Calculated properties

crystal; symmetry; theory; computed band gap [eV]
Hf2ZrN2; R3m; HSE06; 0.00